Calculated properties

[r2SCAN+rVV10] amorphous SiO2 with 4.1 OH/nm², reaction O-H* + O-ZnMe* → (O)2Zn* + CH4 (later ligand exchange; following O-H* + ZnMe2 → O-ZnMe* + CH4; the grafted Zn is bonded to one O of the surface), 1.45 nm² surface cell (remark: one patch of a glass that a learned potential made): R(H-C) in the transition-state geometry, new bond = 1.39 Å, R(Zn-O) in the transition-state geometry, new bond = 2.11 Å, transition-state interatomic distance of the O–H bond broken in the reaction = 1.30 Å, transition-state interatomic distance of the Zn–C bond broken in the reaction = 2.07 Å, lower bound on the magnitude of the imaginary frequency at the transition state = 1316 cm⁻¹
[transition-state theory on RPBE//r2SCAN+rVV10] hydrogen-passivated (2×1) reconstruction of the silicon (001) surface, outside the reaction site, reaction SiH2CH3* → SiH* + CH4(g) (elimination from an adsorbed fragment; the group's CH3 leaves with one of its own H atoms) at the two atoms of one dimer (Ge-SiH2CH3 and Ge-H), 2.36 nm² surface cell (remark: not checked against measurements): lg(k/s⁻¹) at 400 °C = -6.6, lg(k/s⁻¹) at 600 °C = -2.1, lg(k/s⁻¹) at 800 °C = 0.8, lg(k/s⁻¹) at 1000 °C = 2.8
[r2SCAN+rVV10] Ru (0001), bare, tetrakis(tert-butoxo)hafnium adsorbed on a full inhibitor layer of butanal (bound by butanal → C4H7O* + ½ H2; 3.8 per nm²), 1.57 nm² supercell: shortest hafnium–hydrogen distance, from the molecule to an inhibitor = 3.04 Å, Δz of the precursor's Hf from the undisturbed layer's top heavy atom, positive above it = 2.8 Å, Bader net charge of the adsorbate = 0.02 e
[r2SCAN+rVV10] hydroxylated m-HfO2(-111) (2.3 terminal OH and 2.3 μ-OH per nm²), band of the skeletal bend at Hf bonded to six O (mixed with the skeletal bend at Mo bonded to five C and O; skeletal bend at Hf bonded to seven O; one mode per cell) at the reacting site after the step Mo(CO)6 → Mo(CO)5* + CO, cell area 1.3 nm² (remark: such values missed their lab check in r2SCAN+rVV10; the product may have lower forms; less sure, as it couples to atoms that were held): harmonic vibrational frequency = 414 cm⁻¹, harmonic wavenumber after deuteration (H → D) = 403 cm⁻¹
[harmonic transition-state theory on rev-vdW-DF2] the reaction MoO(N(CH3)2)* → MoO* + N(CH3)2* on Mo(321) (remark: this method missed its lab check on barriers): base-10 logarithm of the forward reaction rate constant in s⁻¹ at 200 °C = 6.4, base-10 logarithm of the forward reaction rate constant in s⁻¹ at 300 °C = 7.5, base-10 logarithm of the forward reaction rate constant in s⁻¹ at 400 °C = 8.4, log₁₀(k_−1/s⁻¹), reverse step, per site with θ = 1 for each reacting adsorbate, T = 300 °C = 3.2
[LAK + Boltzmann transport with a constant mean free path] Nb7Ru6B8 (P6/m), r2SCAN lattice parameters and atomic positions (remark: the same calculation in r2SCAN missed its lab check; so anisotropic that a polycrystal's value can lie far from the mean): Hall carrier concentration n_H at 295 K (from the magnitude of the mean R_H) = 2.62 ×10²² cm⁻³, Hall mobility per nm of mean free path at 295 K = 1.00 cm2/V·s
[r2SCAN with half a core hole] amorphous InGaZnO4 (cooled at 270 K/ps), O atom (of those within 4 Å) whose 1s level changes most at an O vacancy (charge 0) (remark: such values missed their lab check; a learned potential made the glass; some sites aren't minima in HSE06; some sites include a lasting rearrangement of the glass): 16-site average of the O K-shell photoabsorption threshold E_th (0.25 Mb crossing, 1 eV smearing, calibrated to the experimental ZnO peak position) = 531.53 eV, 16-site minimum of the O K-shell photoabsorption threshold E_th (0.25 Mb crossing, 1 eV smearing, calibrated to the experimental ZnO peak position) = 530.65 eV, O K-edge onset (σ = 0.25 Mb, 1 eV broadening, calibrated to expt. ZnO peak, max. of 16 sites) = 532.44 eV, 1σ width of the distribution of O K-edge absorption onset energies over 16 sites = 0.57 eV, spectral center of mass of the oxygen K-edge XAS within 528–548 eV, after 1 eV broadening and alignment to the measured ZnO peak, mean over 16 sites = 538.73 eV, min E_centroid across 16 sites for O K-edge XAS (528–548 eV, 1 eV broadening, calibrated on the measured ZnO peak) = 538.37 eV
[PBEsol on rescaled r2SCAN geometries (VASP)] Si (Fd-3m), substitutional Te on the Si site at the (111) extrinsic stacking fault, net charge 0 e (remark: not checked against measurements): segregation energy at the site closest to the fault plane (negative = bound) = -0.026 eV, segregation energy at the lowest-energy site near the fault (negative = bound) = -0.070 eV
[transition-state theory on r2SCAN+rVV10] hydroxylated α-Al2O3(0001) with 15.3 bridging OH/nm², reaction O-H* + SiPh(OMe)3 → O-SiPh(OMe)2* + MeOH (first ligand exchange), 1.37 nm² surface cell (remark: this method missed its lab check on barriers; a higher saddle may lie on the way): log10(k/s⁻¹) from the adsorbed state at 100 °C = -3.5, log10(k/s⁻¹) from the adsorbed state at 200 °C = -0.2, log10(k/s⁻¹) from the adsorbed state at 300 °C = 2.0, log10(k/s⁻¹) from the adsorbed state at 400 °C = 3.5
[CCSD(T)//ωB97X-D3(BJ)] CoCl2⁺ + Cl + 2e⁻ channel in electron ionization of gaseous CoCl3 (remark: not checked against measurements): E_th (thermochemical, 0 K) = 12.43 eV
[DD-r2SCAN] m-ZrO2, Hg at the Zr position, net spin moment: 0 μB for charge +2, 1 μB for charge +1 (remark: such values missed their lab check): full width at half maximum of the emission band at 0 K for electron capture at charge +2 = 0.55 eV
[rev-vdW-DF2//r2SCAN+rVV10] (0001) surface of β-Si3N4 terminated by NH2 (6.0 nm⁻²) and NH (6.0 nm⁻²), etch step (*N)2(*NH)SiH + H2O(g) → (*N)2(*NH)Si(OH) + H2(g) (H2O replacing H), 1.50 nm² surface cell (remark: not checked against measurements): reactant adsorption energy (negative if bound) = -0.55 eV, ΣE(isolated products) − ΣE(isolated reactants) = -1.27 eV, energy of the adsorbed products relative to the separated reactants = -1.34 eV, desorption energy of the gas-phase product = 0.07 eV
[r2SCAN+rVV10] calcium-doped tetragonal Hf0.5Zr0.5O2 (space group P42/nmc) with Ca on 6.25% of its cation sites and compensating vacancies on 3.12% of its O sites, epitaxially strained to the (111) plane of the polar phase at 0% biaxial strain, in its own lowest-energy orientation, single Hf15Zr15Ca2O62 SQS (remark: not checked against measurements; the tetragonal cell is distorted, and is tetragonal only on average): min(a_pc, b_pc, c_pc) = 5.093 Å, intermediate edge length of the pseudocubic cell = 5.104 Å, largest pseudocubic lattice parameter = 5.180 Å
[HSE06] 4H-SiC (P63mc), B on Si's site next to a vacancy of C, in its lowest form at each charge (remark: not checked against measurements): variation in defect formation energy with Fermi level at the top of the valence band, charge state -1, isotropic volume change of -1.5% = -153 meV, variation in defect formation energy with Fermi level at the top of the valence band, charge state -1, isotropic volume change of +1.5% = 138 meV, change in defect formation energy at -2% biaxial strain in the (001) plane for charge state -1, with the Fermi level at the VBM = -788 meV, change in defect formation energy at +2% biaxial strain in the (001) plane for charge state -1, with the Fermi level at the VBM = 354 meV, E_form(ε = -1%) − E_form(ε = 0), uniaxial σ ∥ [100], q = -1, E_F = E_V, lowest-energy orientation = -325 meV, E_form(ε = +1%) − E_form(ε = 0), uniaxial σ ∥ [100], q = -1, E_F = E_V, lowest-energy orientation = -24 meV
[HISS] an O vacancy near the interface of amorphous ZrO2 on amorphous Al2O3, 0.1 Å into the amorphous Al2O3 from interface 1, at a site bonded to 1 Al + 2 Zr, Fermi level at the VBM of amorphous ZrO2, against O2 molecules (remark: one site in one model; the defect moves or rebonds away from this site; not checked against measurements): formation energy, charge state +1 = 0.79 eV
[RPBE//rev-vdW-DF2] reaction SiN(CH3)2* → N(CH3)2* + Si* on Si-terminated hexagonal MoSi2(10-11) (remark: not checked against measurements): ΔE_rxn (species adsorbed separately) = 0.21 eV
[ωB97M-V//ωB97X-D3(BJ)] gaseous MnO3, name: manganese trioxide (remark: the double hybrid and the other functionals disagree): VIE = 12.32 eV
[rev-vdW-DF2] Ir(C2H4) adsorbed on Al/Ir-terminated IrAl(110) (remark: this method missed its lab check): formation energy referenced to solid Ir and gas-phase CH4 and H2 = 2.29 eV
[r2SCAN+rVV10//rev-vdW-DF2] W(cyclo[CCHCHCHCH]) adsorbed at the (110) face of W (remark: the same calculation in rev-vdW-DF2 missed its lab check): formation energy referenced to solid W and gas-phase CH4 and H2 = 5.78 eV